First-principles data

SnSiO4 in #30 was studied in PBEsol, where its elastic Debye temperature θD equals 594.8 K.